Calculated properties

Q: What does ωB97M-V//ωB97X-D3(BJ) give for the gas-phase dissociative electron attachment e⁻ + BiCl2 → BiCl⁻ + Cl (remark: not checked against measurements)?
A: The 0 K thermochemical limit for the reaction is 1.03 eV.

Q: What does B2GP-PLYP-D3(BJ)//ωB97X-D3(BJ) give for the gas-phase dissociative electron attachment e⁻ + FeCp2 → FeCp⁻ + Cp (remark: not checked against measurements)?
A: The 0 K thermochemical limit for the reaction is 4.10 eV.

Q: What does CCSD(T)//ωB97X-D3(BJ) give for the gas-phase dissociative ionization e⁻ + Sb(SH)3 → Sb(SH)2⁺ + SH + 2 e⁻ (remark: not checked against measurements)?
A: The 0 K thermochemical limit for the reaction is 9.81 eV.

Task: estimate the r²SCAN-D4//ωB97X-D3(BJ) result for the gas-phase ion-pair formation e⁻ + VOF3 → VF3⁺ + O⁻ + e⁻ (remark: not checked against measurements).
Answer: 0 K thermochemical limit for the reaction 14.44 eV